HSE06, with r2SCAN's spin-orbit correction run on orthorhombic Bi₂SiO₅ (space group Cmc2₁) finished: calculated bandgap of the photodiode absorber = 3.66 eV
HSE06, with r2SCAN's spin-orbit correction run on KNa₂AuO₂ (space group Pnnm) finished: calculated bandgap of the photodiode absorber = 3.47 eV
HSE06, with r2SCAN's spin-orbit correction run on LuYO₃ (space group P6₃/mmc) finished: calculated bandgap of the photodiode absorber = 4.72 eV
HSE06, without spin-orbit coupling run on SrPrCuSe₃ (space group Pnma) (remark: 4f levels left out) finished: calculated bandgap of the photodiode absorber = 1.79 eV
HSE06, with r2SCAN's spin-orbit correction run on Ag2ZnSnTe4 (space group I-4), wavelength: 840, thickness: 500, diameter: 5, bias: 0, gap: HSE06, bands: semilocal, electron mobility: 2000, hole mobility: 100 (remark: with an input set by hand) finished: calculated bandgap of the photodiode absorber = 0.70 eV
HSE06, with r2SCAN's spin-orbit correction run on SrSiO3 (space group P-1) finished: calculated bandgap of the photodiode absorber = 6.19 eV
HSE06, without spin-orbit coupling run on antifluorite Be₂C finished: calculated bandgap of the photodiode absorber = 1.91 eV
HSE06, with r2SCAN's spin-orbit correction run on MgInBr₃ (space group Pnma) finished: calculated bandgap of the photodiode absorber = 2.30 eV
HSE06, without spin-orbit coupling run on thortveitite (Sc₂Si₂O₇) (space group C2/m) finished: calculated bandgap of the photodiode absorber = 6.39 eV
HSE06, with r2SCAN's spin-orbit correction run on Sr₅NbN₅ (space group Pbcm) finished: calculated bandgap of the photodiode absorber = 2.08 eV
HSE06, with r2SCAN's spin-orbit correction run on In₆S₇ (space group P2₁/m) finished: calculated bandgap of the photodiode absorber = 0.81 eV
HSE06, with r2SCAN's spin-orbit correction run on InTeCl (space group P2₁/c) finished: calculated bandgap of the photodiode absorber = 2.39 eV
HSE06, with r2SCAN's spin-orbit correction run on NaZnAs (space group Pnma) finished: calculated bandgap of the photodiode absorber = 0.97 eV
HSE06, with r2SCAN's spin-orbit correction run on LaY₇O₁₂ (space group C2/c) finished: calculated bandgap of the photodiode absorber = 5.57 eV
HSE06, with a shift set by hand run on Sm₂Ge₂O₇ (space group C2/m), wavelength: 193, thickness: 2000, diameter: 50, bias: 4.5, gap: HSE06, bands: semilocal, shift: -1.5 (remark: with an input set by hand; 4f levels left out) finished: calculated bandgap of the photodiode absorber = 4.23 eV
HSE06, with r2SCAN's spin-orbit correction run on Ag₂BeGeSe₄ (space group I4̄) finished: calculated bandgap of the photodiode absorber = 1.65 eV
HSE06, with r2SCAN's spin-orbit correction run on ZrGeO₄ (space group I4₁/a) finished: calculated bandgap of the photodiode absorber = 5.81 eV
HSE06, with r2SCAN's spin-orbit correction run on Ag5BiO4 (space group P21/c) finished: calculated bandgap of the photodiode absorber = 2.54 eV
HSE06, with r2SCAN's spin-orbit correction run on Pb₃WO₆ (space group C2/c) finished: calculated bandgap of the photodiode absorber = 3.32 eV
HSE06, with r2SCAN's spin-orbit correction run on monoclinic LaPO₄ finished: calculated bandgap of the photodiode absorber = 7.46 eV
HSE06, with r2SCAN's spin-orbit correction run on CsInS₂ (space group C2/c) finished: calculated bandgap of the photodiode absorber = 3.26 eV
HSE06, with r2SCAN's spin-orbit correction run on Ba₃B₂N₄ (space group P2₁2₁2₁) finished: calculated bandgap of the photodiode absorber = 3.56 eV
HSE06, with r2SCAN's spin-orbit correction run on Cs2CdSnSe4 (space group I-42m) finished: calculated bandgap of the photodiode absorber = 2.54 eV
HSE06, with r2SCAN's spin-orbit correction run on CuMg₂GaSe₄ (space group I4̄2m) finished: calculated bandgap of the photodiode absorber = 2.19 eV